Computed values

r²SCAN+rVV10 predicts that rhombohedral La1 Ni7 Y1 in R3m, No. 160 has a net magnetization of 0.19 μB/atom.

r²SCAN+rVV10 gives Ir substituting for Ni (site 2 of 7) in PdNi7Ge4 in Pm (1 in 14) a substitution energy E<sub>sub</sub> of 0.19 eV.

DFT-LDA gives the (101) surface of V5Cr4Ni in P4/mmm (11.3 Å film) (remark: doubtful: it includes the strain energy of another functional's geometry) a surface energy of 3.51 J/m².

HSE predicts that monoclinic Rb2 Sb1 Sc1 Te4 in P2/m, No. 10 (remark: doubtful) has a hole effective mass m<sub>h</sub>* harmonically averaged over directions of 0.594 m₀.

GGA-PBEsol gives the (101) surface of tetragonal Al5 Co4 Mn1 in P4/mmm, No. 123 (11.1 Å thick film) a work function φ of 4.13 eV.

GGA-PBEsol predicts that the point defect Cu<sub>Rh</sub> in monoclinic Ga3 Rh2 Sr2 in C2/m, No. 12 (substituted fraction x = 1/8) has a substitution energy E<sub>sub</sub> of 1.02 eV.

BLYP predicts that tetragonal Cu4 La1 O8 Y1 in I-4, No. 82 (remark: doubtful: it includes the strain energy of another functional's geometry) has an enthalpy of formation of -1.71 eV atom⁻¹.

rev-vdW-DF2 gives rhombohedral F8 Mg1 Ni3 in R-3m, No. 166 a maximum site-projected spin moment of 1.666 μB.